B at the Ir(111)/TiN(001) coincidence interface (solute coverage 1 atom per 1.02 nm², 16:11 coincidence cell, 4.3° rotation, TiN strained 3.6% and 0.3%) was studied in DFT (PBEsol) (remark: not checked against measurements; an idealized interface, with no sites tried inside the TiN), where its solute binding energy at the most stable site relative to an interstitial site in bulk Ir, negative if bound equals -2.68 eV.